Simulation summary

Q: What does r2SCAN meta-GGA give for a neutral Ga-on-Rh antisite defect in Ga3RhCa [I4mm, No. 107] (cell size N_atoms = 25)?
A: The density of states within about 0.4 eV of the Fermi level is 0.412 states/eV per atom.

Task: estimate the r2SCAN meta-GGA result for a Cd-on-Ga substitution in GaV4C2 [Cmcm, No. 63] (1-in-6 replacement).
Answer: density of states within about 0.4 eV of the Fermi level 0.605 states/eV per atom

Q: What does r2SCAN meta-GGA give for a neutral Pd-on-Te antisite defect (3-fold site) in Pd2Te3 [R-3m, No. 166] (cell size N_atoms = 35)?
A: The density of states within about 0.4 eV of the Fermi level is 0.522 states/eV per atom.

Q: What does DFT (PBEsol) give for Fe9Al7In5 [P1]?
A: The density of states within about 0.4 eV of the Fermi level is 0.661 states/eV per atom, the spin polarisation near the Fermi level is -46.35 %, the largest spin moment on one atom is 2.243 μB and the energy of mixing from Fe3Al4 and Fe3In4 in the C2/m structure is 58.61 meV/atom.

Task: estimate the rev-vdW-DF2 result for IrNbTa2 [P4_2/mmc, No. 131].
Answer: density of states within about 0.4 eV of the Fermi level 0.648 states/eV per atom

Q: What does HSE06 hybrid DFT give for In2AlPdPt2Zr3 [Amm2, No. 38]?
A: The density of states within about 0.4 eV of the Fermi level is 0.260 states/eV per atom.

Task: estimate the OFR2 result for InCu2Mg [P6_3/mmc, No. 194].
Answer: density of states within about 0.4 eV of the Fermi level 0.292 states/eV per atom

Task: estimate the HSEsol result for a P-on-C substitution in In2La6CO [Fm-3m, No. 225] (1-in-4 replacement).
Answer: density of states within about 0.4 eV of the Fermi level 0.396 states/eV per atom